DFT results

KNaZnS2 (C2/c) by r2SCAN+rVV10 => electron band mass 0.30 m₀
Tl3Mn2Br2Cl5 (I4/mmm) by r2SCAN+U+rVV10 => electron band mass 0.58 m₀
C8H8Cl3N3O4S2 (P-1) by r2SCAN+rVV10 => electron band mass 15.00 m₀
intermetallic PaCu4Ag (F-43m, No. 216) by DFT-r2SCAN => electron band mass 13.00 m₀
AgSrIO6 (P312, No. 149) by DFT-r2SCAN => electron band mass 5.20 m₀
barium cerium silver selenide BaCeAgSe3 (Cmcm, No. 63) by r2SCAN+rVV10 => electron band mass 1.30 m₀
YSb3Te6 (P21/m, No. 11) by r2SCAN+rVV10 => electron band mass 0.51 m₀
C26H22O10 (P-1, No. 2) by r2SCAN+rVV10 => electron band mass 8.10 m₀